DFT results

ωB97M-V/SMD//B3LYP-D4 gives the first transition state in the aqueous cleavage of the Si-N bond of Si(NHSiH3)(OSiH3)(OH)-NHSiH3 (a cluster model of silicon oxynitride) by HF with H3O⁺ (3 further explicit waters, etchant at 1 mol/L, its parts already together, associative path; at this point: Si-F forms and H transfer) a Wiberg bond order between the central Si and the leaving N of 0.53, an IAO-derived charge of the silicon center of 1.85 e, an IAO atomic charge on the departing N atom of -0.94 e and a Wiberg bond order of the Si–F bond being formed of 0.09.